Simulation summary

compound  system  method  remark  mean length of the stretching bonds [Å]
hydroxylated α-cristobalite SiO2(101) (single silanols, 4.9 OH/nm²)  band of the symmetric C-H stretch of CH3 bonded to Hf (one mode per cell) at the reacting site after the step O-H* + Hf(MeCp)2Me(OMe) → O-Hf(MeCp)Me(OMe)* + MeCpH, cell area 1.6 nm²  rev-vdW-DF2  the product may have lower forms  1.105